{"compound": "gas-phase reaction CH3C(O)CHCCH2 → CH2CCHCO + CH3", "method": "ωB97M-V//PBE0-D3(BJ)", "remark": "not checked against measurements", "reaction enthalpy at 298 K [kJ/mol]": 361.4}
{"compound": "gas-phase reaction SiF3N(CH3)2 → CH3NCH2 + SiHF3", "method": "CCSD(T)//PBE0-D3(BJ)", "remark": "not checked against measurements", "reaction enthalpy at 298 K [kJ/mol]": 164.2}